Calculated properties

We ran G0W0@ωB97X-D3(BJ)//ωB97X-D3(BJ) on gaseous AsO2I (name: iododioxoarsenic) and found that its binding energy of occupied level 7, counted from the highest, with levels of like energy grouped is 14.4 eV, its binding energy of occupied level 8, counted from the highest, with levels of like energy grouped is 14.8 eV and its binding energy of occupied level 9, counted from the highest, with levels of like energy grouped is 18.5 eV.